PBE+D3(BJ) run on PtSnS4 in C2/m, (100) plane strained biaxially by -2% finished: largest S–ligand distance in the first coordination shell = 2.544 Å, out-of-plane strain ε⊥ for the (100) orientation = 2.678 %